Simulation summary

BeTe(001) covered by Cr was studied in r2SCAN, where its interfacial energy γ equals 2.10 J m⁻².
Ga2AsSb(110) covered by Cu was studied in r2SCAN, where its interfacial energy γ equals 0.963 J m⁻².
Within r2SCAN, Ge(110) covered by Pt2Si is found to have an interfacial energy γ of 0.668 J m⁻².
AlGaAs2(001) covered by NiGe was studied in r2SCAN, where its interfacial energy γ equals 1.22 J m⁻².
Within r2SCAN, ZnTe(001) covered by LaSi is found to have an interfacial energy γ of -0.893 J m⁻².
Within r2SCAN, InAlP2(001) covered by Mo is found to have an interfacial energy γ of 0.741 J m⁻².
Within r2SCAN, InAs(100) covered by Bi is found to have an interfacial energy γ of 0.556 J m⁻².
ZnTe(110) covered by Au was studied in r2SCAN, where its interfacial energy γ equals 0.689 J m⁻².